ScCuGe (scandium copper germanide) in P-62m, (10-10) slab, t_film = 16.7 Å by HSE06 => work function 3.04 eV
In12GaSn3 intermetallic in P4/mmm, neutral In vacancy (site 3 of 5), simulation box of 32 atoms by r2SCAN+SOC => density of states within about 0.4 eV of the Fermi level 0.469 states/eV per atom
Sc3TaCo4 intermetallic in P4/mmm, neutral Ta antisite on the Co site (8-fold site), simulation box of 32 atoms by r2SCAN => density of states within about 0.4 eV of the Fermi level 0.488 states/eV per atom, spin polarisation near the Fermi level 43.22 %, net spin moment of the cell 11.87 μB, largest spin moment on one atom 1.300 μB
HfZrPt2AlBi in I-4 by PET-MAD-S 1.6 (machine-learned potential) => formation energy -0.96 eV/atom
La2Cu3PtGe4 (lanthanum copper platinum germanide) in P-4m2, neutral La vacancy, simulation box of 30 atoms by r2SCAN => mean outward shift of the defect site's first shell of neighbours -0.027 Å, largest shift of a host atom 0.078 Å
Ta2Mo2CN3 in P3m1 by r2SCAN => density of states within about 0.4 eV of the Fermi level 0.316 states/eV per atom
Fr2LiAlF6 (francium lithium aluminum fluoride) in P-3m1 by SG4 => calculated widest gap near the Fermi level 6.532 eV, calculated gap between filled and empty levels 6.532 eV
Rh3CuAl4 intermetallic in Pmmm, Li on the Cu site, substituted fraction x = 1/4 by r2SCAN => lattice constant a 2.956 Å, lattice constant b 4.221 Å, lattice constant c 8.472 Å, mean distance from the doped site to its 8 nearest neighbours 2.598 Å, change in volume per atom 0.251 %